ZnO adsorbed on the W (110) facet by rev-vdW-DF2 (remark: some starts fell apart, so it may be short-lived) -> shortest bond from adsorbate Zn to surface W 2.73 Å, shortest bond from adsorbate O to surface W 1.81 Å, Zn-O bond length within the adsorbate 2.09 Å